Simulation summary

According to DFT-HSE06, Rb8Co3O8 (space group C2/m, #12) has a max. abs. magnetic moment per Co atom (within atomic spheres) of 2.72 Bohr magnetons and a max. abs. magnetic moment per O atom (within atomic spheres) of 0.34 Bohr magnetons.
At the DFT-r2SCAN level, Sc2Mn2Ge2C (space group C2/m, #12) shows a worst-axis ρ_0λ of 86.3 ×10⁻¹⁶ Ω m².
According to DFT-r2SCAN, Ba2Ag12Al5 (space group R-3m, #166) has a Ba 5p orbital occupancy per atom of 6.0, a mean energy of the filled barium 5p states measured from the Fermi level of -13.67 eV, an Ag 4d orbital occupancy per atom of 9.8, a mean energy of the filled silver 4d states measured from the Fermi level of -5.12 eV, an Al 3p orbital occupancy per atom of 2.7 and a mean energy of the filled aluminum 3p states measured from the Fermi level of -3.26 eV.
According to DFT-r2SCAN, Ti3Co2Al (space group P4/mmm, #123) has a worst-axis ρ_0λ of 23.1 ×10⁻¹⁶ Ω m² and a degree of transport spin polarisation of 37 %.
At the r²SCAN+U level, Mg3Cr3O8 (space group R-3m, #166) shows a solar energy absorption of an opaque layer of 87 %, a T_vis of a 10 nm film of 94 %, a width of the hyperbolic frequency range of 0.00 eV and an avg. Im ε_inter for λ from 800 to 2500 nm of 1.8.
According to DFT-r2SCAN, CuInV4S8 (space group I-4m2) has a hydrostatic pressure coefficient of the energy gap of 1.6 meV/GPa, a calculated band gap volume deformation potential of -0.15 eV, a calculated change in the smallest direct energy gap per unit volumetric strain of -0.35 eV, a logarithmic derivative of the magnetic moment with respect to volume of 0.45 and a bulk modulus (K) of 92.6 GPa.
According to r²SCAN+rVV10, C12H18Br4 (space group Cc, #9) has an E_hull of 88 meV/atom, a cohesive energy (E_coh) of 4.24 eV atom⁻¹ and a ρ of 2.19 g/cm³.
According to DFT-r2SCAN, Ir2Cu3Zn3 (space group Pmmm, #47) has an average net Bader charge per Ir atom of -0.82 e, an average net Bader charge per Cu atom of 0.11 e and an average net Bader charge per Zn atom of 0.44 e.
According to DFT-r2SCAN, PdPt7Bi2P2 (space group I4/mmm, #139) has an E_f of -0.34 eV atom⁻¹.
At the DFT-r2SCAN level, Fe2Pd8In (space group C2/m, #12) shows a magnetic moment at the Fe site of 3.51 Bohr magnetons.
According to r²SCAN+U, La2NiIrO6 (space group P-1, #2) has a hole effective mass m_h* at 12° from [010] of 2.6 mₑ, a hole eff. mass (13° from [1−11]) of 2.9 mₑ and a hole eff. mass (16° from [10−1]) of 8.6 mₑ.
According to r²SCAN+rVV10, LiTi3S6 (space group P-3m1, #164) has a bulk elastic modulus of 50 GPa.
At the r²SCAN+rVV10 level, C7H11KO9S (space group P-1, #2) shows an energy offset between the first and second valence bands of 0.07 eV.
According to r²SCAN+rVV10, GdHBr2 (space group P6_3/mmc, #194) has a largest local spin moment inside an integration sphere of 6.85 Bohr magnetons.
At the DFT-r2SCAN level, ScCu2Si2 (space group I4/mmm, #139) shows a calculated VBM–CBM gap of 0.00 eV.
At the r²SCAN+rVV10 level, LiTlThCl6 (space group P-31c, #163) shows a Cl 3p orbital occupancy per atom of 5.4 and a mean energy of the filled chlorine 3p states measured from the valence band edge of -1.92 eV.
According to r²SCAN+rVV10 shifted to the HSE06 gap, K3SbTe4 (space group I-43m) has a refractive index extrapolated to infinite wavelength of 2.54, an ε_∞ of 6.44, a refractive index at 589 nm of 3.40, an optical absorption edge at 1 μm⁻¹ (direct transitions only) of 1.76 eV, a calculated absorption threshold measured from the band-gap energy of 0.74 eV and an optical absorption edge at 10 μm⁻¹ (direct transitions only) of 2.21 eV.
According to DFT-r2SCAN, HfCrSi2 (space group Pbam) has a 5d-projected local density of states at the Fermi level per eV per hafnium atom of 0.43, a 3d-projected local density of states at the Fermi level per eV per chromium atom of 0.90 and a 3p-projected local density of states at the Fermi level per eV per silicon atom of 0.11.
According to r²SCAN+rVV10, C7H17Br2MnNO4 (space group P21) has an E_hull of 119 meV/atom, a cohesive energy (E_coh) of 4.16 eV atom⁻¹ and a ρ of 2.11 g/cm³.
According to r²SCAN+rVV10, Sr2GaSnAs (space group P2_1/m, #11) has a bulk elastic modulus of 35 GPa.
At the DFT-r2SCAN level, MgVPd14 (space group P4/mmm, #123) shows a net magnetic moment μ of 0.03 μB per atom.
According to DFT-r2SCAN, ordered BaFe2As0.5P1.5 (space group Amm2, #38) has an average Bader volume per Ba atom of 25.8 Å3, an average Bader volume per Fe atom of 12.5 Å3, an average Bader volume per As atom of 25.6 Å3 and an average Bader volume per P atom of 23.9 Å3.
At the DFT-r2SCAN level, yttrium oxide hydroxide nitrate (space group P2_1, #4) shows a shortest H–O bond length of 0.96 Å, a shortest N–O bond length of 1.24 Å and a shortest Y–O bond length of 2.23 Å.
According to DFT-HSE06, Cs3Cd2Br5Cl2 (space group I4/mmm) has a calculated VBM–CBM gap of 2.78 eV.
At the r²SCAN+rVV10 level, BaAg2RhCl8 (space group P-1, #2) shows an E_f of -1.27 eV atom⁻¹.
According to DFT-r2SCAN, Y4ZnAl12 (space group Im-3m, #229) has a shear modulus of 46.8 GPa, an elastic modulus of 116 GPa, a Poisson ratio (ν) of 0.24, a ρ of 3.80 g/cm³, a bulk modulus (K) of 75.5 GPa and a universal anisotropy factor A_U of 0.06.
At the DFT-r2SCAN level, ZnAl7 (space group Fm-3m) shows a 3d-projected local density of states at the Fermi level per eV per zinc atom of 0.016 and a 3p-projected local density of states at the Fermi level per eV per aluminum atom of 0.20.
At the DFT-r2SCAN level, GdCuSn (space group P6_3mc, #186) shows an average Bader volume per Gd atom of 18.5 Å3, an average Bader volume per Cu atom of 18.4 Å3 and an average Bader volume per Sn atom of 28.9 Å3.
At the r²SCAN+rVV10 shifted to the HSE06 gap level, FrBiCdCl6 (space group P312) shows a refractive index extrapolated to infinite wavelength of 1.78, an ε_∞ of 3.18, a refractive index at 589 nm of 1.83, an optical anisotropy Δn in the long-wavelength limit of 0.013, a birefringence Δn at 589 nm of 0.016 and a ν_d of 24.
At the DFT-r2SCAN level, Na3Li3MgCl8 (space group R-3m, #166) shows an average Bader volume per Na atom of 8.9 Å3, an average Bader volume per Li atom of 3.8 Å3, an average Bader volume per Mg atom of 5.5 Å3 and an average Bader volume per Cl atom of 32.6 Å3.
At the r²SCAN+rVV10 level, AuSn5Se4 (space group I4/mmm, #139) shows a density of states at the Fermi energy of 0.21 per eV per atom.
According to DFT-r2SCAN, RhPd2Sb6 (space group P-31m, #162) has an E_f of -0.32 eV atom⁻¹.